Crystal, Symmetry, Functional, Atomic volume [Å3/atom]
Y-Pd-Zn-Sn compound Y2Pd3ZnSn4, P-4m2, r²SCAN, 21.5
Li4Ir2ZnGe, P-4m2, r²SCAN, 13.0
ErAsSe, Pnma, r²SCAN, 21.7
Mg3ZnAl, C2/m, r²SCAN, 19.9
C13H19ClINO, P-1, r2SCAN+rVV10, 10.4
Y-Cu-Ga-Al compound Y2Cu3Ga4Al, P-4m2, r²SCAN, 17.2
CeZnGeO, P4/nmm, r²SCAN, 17.4
Cu2VO3(AsO4), Cm, r2SCAN+U, 12.4
Li2Ga2Se3S, C2, r²SCAN, 22.4
CaZnGa2, Cmcm, r²SCAN, 19.2
Zn-Ga compound ZnGa2, I4/mmm, r²SCAN, 16.6
W2Te3Se, P-6m2, r2SCAN+rVV10, 24.3
Ca3Y2UN6 (calcium yttrium uranium nitride), C2/m, r²SCAN, 14.8
Zr-Fe-Al compound Zr2FeAl3, R-3m, r²SCAN, 17.0
Ca5PuTe6 (calcium plutonium telluride), C2/m, r2SCAN+rVV10, 32.1
La-Pd-Zn compound La2PdZn7, P-4m2, r²SCAN, 19.3
CeGeOSe2, P21/m, r²SCAN, 20.6
Sc-Ag-Ga compound ScAgGa2, Cmcm, r²SCAN, 17.8
Pd-Cu-Ga compound PdCu3Ga3, P63/m, r²SCAN, 13.5
Pd8SnAs2 (palladium tin arsenide), C2/m, r²SCAN, 15.8
NiCr3(SO4)6, R3, r2SCAN+U, 12.4
RaPtTeO6, P312, r²SCAN, 16.1
MgCrCl4 (magnesium chromium chloride), C2/c, r2SCAN+U+rVV10, 22.3
Rb3TeSe, P-6, r2SCAN+rVV10, 41.3